DFT results

AgMg₂GaSe₄ in I-42m, No. 121, valence-band holes by HSE06+SOC -> highest power factor over relaxation time (300 K) 15 ×10¹⁰ W/(m K² s), highest power factor over relaxation time (600 K) 28 ×10¹⁰ W/(m K² s), highest power factor over relaxation time (900 K) 34 ×10¹⁰ W/(m K² s)
Sr4Hf3SnO12 in P-1 by r2SCAN -> highest phonon frequency 811 cm-1, mean phonon frequency 303 cm-1, Debye temperature of the mean phonon frequency 581 K, widest phonon gap 94 cm-1, zero point energy 56.3 meV/atom, isochoric specific heat at 298 K 0.340 J/(g K)
Sr-åkermanite (Sr₂MgSi₂O₇) in P-42₁m, No. 113 by r2SCAN -> electron Frohlich coupling 2.73, electron polaron binding 153 meV, electron polaron mass 0.80 m_e, hole Frohlich coupling 9.87, mean longitudinal polar phonon 54 meV
Ba₃BPS₇ in Pnma, No. 62 by r²SCAN+rVV10 -> mean on site force constant (Ba) 64 N/m, mean on site force constant (B) 294 N/m, mean on site force constant (P) 388 N/m, mean on site force constant (S) 145 N/m
YNi₂B₂C in I4/mmm, No. 139 by r2SCAN -> vibrational free energy (50 K) 71 meV/atom, vibrational free energy (100 K) 70 meV/atom, vibrational free energy (200 K) 61 meV/atom, vibrational free energy (298 K) 45 meV/atom, vibrational free energy (600 K) -40 meV/atom, vibrational free energy (1000 K) -207 meV/atom
KN₅ in Pnma, No. 62 by r2SCAN -> electronic permittivity 2.23, ionic permittivity 1.91, refractive index 1.49, birefringence 0.131, reflectance below the gap 0.039, electronic polarisability 6.41 Å³ per formula unit
GeVO(PO₄) in P-1, No. 2 by r²SCAN+U and HSE06 -> strongest infrared line 1084 cm-1, strongest infrared line's intensity 1374 km/mol, total infrared intensity 8043 km/mol, highest polar longitudinal frequency 1189 cm-1
Ca₃Se₂S in P-3m1, No. 164, 600 K by r²SCAN+rVV10 -> lattice thermal conductivity 4.5 W/(m K), isotopically pure lattice thermal conductivity 4.6 W/(m K), lattice thermal conductivity in 100 nm grains 3.5 W/(m K), lattice thermal diffusivity 2.7 mm²/s, isochoric heat capacity 1.65 MJ/(m³ K), heat capacity weighted anharmonic linewidth percent of frequency 2.0